Calculated properties

Within r2SCAN+rVV10, the Hg_Zn defect (8-fold site) in Co1 Sc5 Zn4 in P4/mmm (1 in 16) (remark: doubtful: it includes the strain energy of another functional's geometry) is found to have a ΔE_sub of -0.19 eV.